Calculated properties

crystal & symmetry & system & method & remark & result \\
\hline
monoclinic Pt$_{2}$Ni$_{8}$Ga & C2/m, #12 & (100) surface, 12.3-Å-thick slab & DFT (PBEsol) & - & net magnetization 0.4 μB/atom \\
tetragonal ordered Sn$_{0.5}$Ge$_{2}$Si$_{0.5}$C & I$\bar{4}$, #82 & - & vdW-DF3-opt1 & doubtful: it includes the strain energy of another functional's geometry & formation energy referenced to the I$\bar{4}$ phases of SnGe$_{6}$Si and SnC$_{6}$Si 199.7 meV atom⁻¹ \\
triclinic VNICl$_{3}$ & P$\bar{1}$, #2 & - & HSE06+D3 & - & lattice parameter a 5.962 Å; unit cell dimension b 7.581 Å; c lattice constant 8.498 Å; density 3.022 g/cm³; mean NN distance 2.008 Å; average interlayer spacing 7.625 Å \\
Ti6AlAs2 & P31m & - & r2SCAN-L & - & electronic DOS in a window of about ±0.4 eV centered on the Fermi energy 0.608 states/eV per atom \\
rhombohedral Sb$_{3}$Se$_{2}$ & R$\bar{3}$m, #166 & neutral native Sb interstitial, 35-atom supercell, Sb-rich conditions & optB88-vdW & doubtful: it includes the strain energy of another functional's geometry & defect formation energy 1.7 eV \\
trigonal In$_{6}$N$_{4}$PAs & P3m1, #156 & O substituting for N (site 3 of 4), 1 in every 12 substituted & r2SCAN meta-GGA & - & lattice parameter a 3.775 Å; c lattice constant 18.54 Å; mean dopant–neighbour distance over the 4 closest atoms 2.310 Å; relative change in volume per atom 0.418 % \\
trigonal IrSn & P$\bar{3}$m1, #164 & Mo substituting for Sn, 1 in every 18 substituted & PET-OMat-S (machine-learned potential) & - & substitution energy E$_{sub}$ 1.2 eV \\
zinc blende indium antimonide & F$\bar{4}$3m, #216 & Sc substituting for In, 1 in every 16 substituted & HSE06 hybrid DFT & doubtful: it includes the strain energy of another functional's geometry & substitution energy E$_{sub}$ -0.6 eV \\
monoclinic ordered PbS$_{0.25}$Se$_{0.5}$Te$_{0.25}$ & P2/m, #10 & neutral Te antisite on the Pb site (next to 1 S, 3 Se and 2 Te), relative to the pure elements, supercell of 32 atoms & r2SCAN+rVV10 & doubtful: the cells may differ in a second way, such as a distortion that only some of them made, so their differences needn't come from the stated change & defect formation energy 1.9 eV \\
orthorhombic ordered Ba$_{0.5}$Sr$_{0.5}$CuGe$_{3}$ & Amm2, #38 & - & DFT (PBEsol) & - & aggregate compressional wave velocity V$_{P}$ 4.346 km/s; speed of sound (shear waves, polycrystal) 2.445 km/s; Debye temperature from elastic constants 298.3 K \\
BiS2 & C2/m & Te substituting for Bi (site 1 of 2), 1 in 12 & r2SCAN+D3(BJ) & - & lattice parameter a 15.94 Å; unit cell dimension b 4.017 Å; c lattice constant 11.40 Å; mean dopant–neighbour distance over the 5 closest atoms 2.711 Å; relative change in volume per atom -0.355 % \\
monoclinic ordered Hg$_{0.5}$Zn$_{0.5}$S$_{0.75}$Te$_{0.25}$ & Pm, #6 & Sb substituting for S (site 3 of 6), 1 in every 12 substituted & BEEF-vdW & doubtful & substitution energy E$_{sub}$ 1.3 eV \\
AgNiTe2 & R-3m & Pb substituting for Ag, 1 in 7 & DFT-LDA & doubtful: it includes the strain energy of another functional's geometry & substitution energy E$_{sub}$ 0.1 eV \\
GdSF & P4/nmm & Cl substituting for S, 1 in 8 & DFT (PBEsol) & - & lattice parameter a 3.802 Å; c lattice constant 6.813 Å; mean dopant–neighbour distance over the 13 closest atoms 3.058 Å; relative change in volume per atom 0.641 % \\
trigonal Ag$_{2}$Zn$_{7}$ & P$\bar{3}$1m, #162 & - & DFT-LDA & - & electronic DOS in a window of about ±0.4 eV centered on the Fermi energy 0.290 states/eV per atom \\
hexagonal Pt$_{2}$B & P6$_{3}$/mmc, #194 & Hf substituting for Pt, with 25% hafnium & r2SCAN meta-GGA & - & lattice parameter a 3.093 Å; c lattice constant 10.06 Å; mean dopant–neighbour distance over the 3 closest atoms 2.512 Å; relative change in volume per atom 8.736 % \\